Computed values

| Compound | Symmetry | Case | Theory | Remark | Result |
|---|---|---|---|---|---|
| ordered SrZr0.5Ti0.5O3 | #87 | (1 0 0) slab, film thickness 5.6 Å | LDA+U | doubtful: it includes the strain energy of another functional's geometry | surface energy γ 1.39 J/m^2 |
| fluorite-type PtAl2 | Fm-3m | (110) surface, 12.6 Å film | r2SCAN | - | WF 4.57 eV |
| Li4NF | #88 | - | PBEsol+D3 | - | average electron effective mass 0.47 mₑ |
| HfZr2N3 | Immm | (001) surface, 14.4 Å film | vdW-DF-cx | - | average DOS within approximately ±0.2 eV of the Fermi level 0.353 states/eV per atom |
| NaHF2 | #140 | neutral sodium vacancy, 32 atoms per supercell | HSE06 | - | theoretical widest DOS gap near the Fermi level EF 9.025 eV; theoretical E_LUMO − E_HOMO 0.000 eV; total magnetic moment per cell 1 μB; highest spin magnetic moment among all atomic sites 0.101 μB |
| MoFe2B4 | #71 | - | PBEsol | - | heat of formation -0.47 eV/atom |
| 3R-CuInO2 | - | (10-10) slab, film thickness 4.8 Å | PBEsol | - | surface energy γ 1.45 J/m^2 |
| CoCuAl2 | #123 | (1 1 0) slab, film thickness 6.1 Å | PBEsol | - | average DOS within approximately ±0.2 eV of the Fermi level 0.566 states/eV per atom; spin polarization P close to the Fermi level -8.44 %; highest spin magnetic moment among all atomic sites 0.234 μB |